Computed values

Ba1 F1 I1 (F-43m), at 4 GPa | SevenNet-0+D3(BJ) (machine-learned potential) (remark: without LO-TO splitting) | highest Γ-point phonon frequency 145 cm⁻¹
NaAlS2 (I41/amd) | DFT (PBEsol) (remark: without LO-TO splitting) | highest Γ-point phonon frequency 470 cm⁻¹